In2SbScSe2Te4, nanosheet by HSE06 hybrid DFT (remark: doubtful) => ionization energy 5.76 eV
Al4AsP3 in R3m by DFT (PBE) => electron band mass 0.33 m_e